Ru2Al3 in I4/mmm by v2-sregTM → density of states within about 0.2 eV of the Fermi level 0.264 states/eV per atom
HfNiP in P-6m2 by DFT-r2SCAN → density of states within about 0.2 eV of the Fermi level 0.513 states/eV per atom, mean Fermi velocity 4.408 10⁵ m/s
Ba2Pb2As2O in I4/mmm by DFT-HSE06 → density of states within about 0.2 eV of the Fermi level 0.059 states/eV per atom, shear modulus (Hill average) 27.42 GPa, Young's modulus (Hill average) 68.86 GPa, elastic constant C11 100.6 GPa, elastic constant C12 26.38 GPa, elastic constant C13 21.57 GPa
NbPtSi in P63mc by LDA (VWN) → density of states within about 0.2 eV of the Fermi level 0.730 states/eV per atom
Mg2AlGeP in P2_1/m by LAK → density of states within about 0.2 eV of the Fermi level 0.099 states/eV per atom
NiCu2Al3 in Cmmm, on the lattice of PtCu2Al3 by DFT (LDA) → density of states within about 0.2 eV of the Fermi level 0.276 states/eV per atom
Co2ZnGe2 in P-3m1 by DFT-PBEsol → density of states within about 0.2 eV of the Fermi level 0.660 states/eV per atom, shear modulus (Hill average) 67.24 GPa, Young's modulus (Hill average) 176.6 GPa, elastic constant C11 234.2 GPa, elastic constant C12 98.91 GPa, elastic constant C13 106.7 GPa
RuRhGa2 in P4/mmm, lattice parameters set to RuRhAl2 values by HSE12s → density of states within about 0.2 eV of the Fermi level 0.192 states/eV per atom, mean Fermi velocity 11.00 10⁵ m/s
Pd2Ni in I4/mmm, +3% [001] uniaxial strain, lateral dimensions fixed by vdW-DF-C09 → density of states within about 0.2 eV of the Fermi level 1.619 states/eV per atom, mean Fermi velocity 2.648 10⁵ m/s, spin polarisation near the Fermi level -73.97 %, largest spin moment on one atom 0.878 μB
Ca2IrNi in R3m, lattice parameters set to Sr2IrNi values by r²SCAN+rVV10 → density of states within about 0.2 eV of the Fermi level 1.034 states/eV per atom, mean Fermi velocity 2.321 10⁵ m/s
ZrVN in P3m1 by DFT (LDA) → density of states within about 0.2 eV of the Fermi level 0.620 states/eV per atom, mean Fermi velocity 2.047 10⁵ m/s
SrPd2As2 in I4/mmm, lattice parameters set to SrCo2As2 values by DFT-PBEsol → density of states within about 0.2 eV of the Fermi level 0.846 states/eV per atom
ordered Ti0.5Hf0.5Ga0.5Al0.5 in Pmmm, lattice parameters set to TiNbGaAl values by HISS → density of states within about 0.2 eV of the Fermi level 0.409 states/eV per atom, mean Fermi velocity 6.110 10⁵ m/s
NiAg in R-3m by PBEsol+SOC → density of states within about 0.2 eV of the Fermi level 1.145 states/eV per atom, largest spin moment on one atom 0.550 μB, largest orbital moment on one atom, in size 0.056 μB
Zr3NbN4 in I4/mmm by DFT-PBEsol → density of states within about 0.2 eV of the Fermi level 0.374 states/eV per atom
Y4SiSeS2 in P2/m by MS-PBEl → density of states within about 0.2 eV of the Fermi level 0.324 states/eV per atom
BaAuInGe2 in I4mm by r²SCAN+SOC → density of states within about 0.2 eV of the Fermi level 0.347 states/eV per atom
HfTi2ZrN4 in P3m1, on the lattice of HfTi2MoN4 by DFT-PBEsol → density of states within about 0.2 eV of the Fermi level 0.340 states/eV per atom
Ti2Sn in P63/mmc by vdW-DF3-opt2 (remark: doubtful: the average over energy may be far from the value at the Fermi level itself, and can even change the other way) → density of states within about 0.2 eV of the Fermi level 0.621 states/eV per atom
Sr2NiCu in R3m by DFT-r2SCAN → density of states within about 0.2 eV of the Fermi level 0.743 states/eV per atom, shear modulus (Hill average) 11.21 GPa, Young's modulus (Hill average) 29.43 GPa, elastic constant C11 62.79 GPa, elastic constant C12 23.30 GPa, elastic constant C13 10.23 GPa
HfNb2Te6 in P-31m by DFT (LDA) → density of states within about 0.2 eV of the Fermi level 0.598 states/eV per atom
PbSi3CGe3 in Amm2 by HISS → density of states within about 0.2 eV of the Fermi level 0.182 states/eV per atom
MnPt5 in Cmmm by DFT-r2SCAN → density of states within about 0.2 eV of the Fermi level 0.775 states/eV per atom, spin polarisation near the Fermi level 21.03 %, largest spin moment on one atom 4.165 μB
Al4Pb in I4/m by optB88-vdW → density of states within about 0.2 eV of the Fermi level 0.476 states/eV per atom